Calculated properties

the [BF(OH)3]⁻ anion in water (tetrahedral shape, 2S + 1 = 1) was studied in ωB97M-V/SMD//B3LYP-D4 with no outer waters, where its B IAO atomic charge equals 0.96 e, its intrinsic atomic orbital (IAO) partial charge of the F ligand equals -0.58 e, its mean IAO charge of the hydroxo ligands equals -0.46 e and its IAO charge on the most positive H equals 0.389 e.